Simulation summary

compound	symmetry	method	result	measured
hexagonal palladium monotelluride	-	optB88-vdW	ΔEf -0.25 eV/atom	formation enthalpy -37.7 kJ/mol (kotulskite, 298.15 K)
Ta2MoGe2Si4	C222, orthorhombic	DFT-r2SCAN	calculated band gap 0.00 eV	-
Zr2NbSi2	P4/mbm, tetragonal	MS2	density of states within about 0.2 eV of the Fermi energy 0.405 states/eV per atom	-
SrCr2NiF8	Cmmm	HISS	magnetization M 0.83 μB per atom	-